Task: estimate the DD-PBE0 on HSE06 geometries result for Sc on Hf's site next to W on Hf's site in monoclinic HfO2 in P21/c (charge 0, spin 1/2, about C1 symmetry, nucleus: O with 1 W at 1.92 Å and 2 Hf at 2.15 to 2.18 Å, 1.92 Å from the atom with the most spin) (remark: the sign means little, as η is near 1).
Answer: ¹⁷O quadrupole coupling constant -2.47 MHz

Task: estimate the r2SCAN on HSE06 geometries result for carbon substituting for oxygen neighboring zinc substituting for aluminum in alpha-alumina (charge -1, spin 1, about C1 symmetry, nucleus: O with 3 Al at 1.82 to 1.93 Å and 1 Zn at 1.96 Å, 2.88 Å from the atom with the most spin).
Answer: ¹⁷O quadrupole coupling constant 2.15 MHz and ∫(ρ↑ − ρ↓) dV over the atom's Voronoi cell 0.040 electrons

Task: estimate the r2SCAN on HSE06 geometries result for scandium substituting for zirconium neighboring hydrogen at an interstitial site in monoclinic zirconia in P2₁/c (charge -1, spin 1/2, about C1 symmetry, nucleus: O with 4 Zr at 2.16 to 2.28 Å, 3.98 Å from the atom with the most spin) (remark: this charge is never the stable one; the sign means little, as η is near 1).
Answer: ¹⁷O quadrupole coupling constant -0.49 MHz

Q: What does r2SCAN on HSE06 geometries give for fluorine substituting for oxygen neighboring silicon substituting for hafnium in ordered Hf₀.₅Zr₀.₅O₂ in Pc (polar orthorhombic phase, Hf and Zr in alternate (001) planes, charge 0, spin 1/2, on the O site with 2 Hf and 1 Zr at a mean 2.11 Å, about C1 symmetry, nucleus: O with 1 Hf at 2.09 Å and 2 Zr at 2.09 to 2.17 Å, 2.53 Å from the atom with the most spin) (remark: this charge is never the stable one)?
A: The ¹⁷O quadrupole coupling constant is 1.30 MHz and the ∫(ρ↑ − ρ↓) dV over the atom's Voronoi cell is 0.040 electrons.

Q: What does r2SCAN on HSE06 geometries give for fluorine substituting for oxygen neighboring zirconium substituting for yttrium in cubic yttrium oxide (charge +1, spin 1/2, on the Y site with 6 O at a mean 2.28 Å, about C1 symmetry, nucleus: O with 4 Y at 2.24 to 2.32 Å, 3.9 Å from the atom with the most spin)?
A: The ¹⁷O quadrupole coupling constant is -0.72 MHz and the ∫(ρ↑ − ρ↓) dV over the atom's Voronoi cell is 0.032 electrons.